First-principles data

Formula; Case; Functional; Remark; ns(defect) − ns(no defect) within the same atom's sphere
amorphous InGaZnO4 of low density (5.53 g/cm³); "Zn atom (with a share of the trapped electrons; neighbours O at 1.96 and 2.01 Å; nearest metal Ga at 2.51 Å; 1.53 Å from the defect) at an O vacancy (charge 0; the missing O was bonded to 1 In, 2 Ga and 1 Zn; nearest metals Zn at 1.5 Å, Ga at 1.7 Å, Ga at 2.3 Å, In at 2.4 Å and Ga at 3.7 Å)"; r²SCAN; a learned potential made the glass; 0.13